Compound	Symmetry	Functional	Computed electronic band gap [eV]
Ga2Al3Sb5	Cm	DFT-PBE	0.6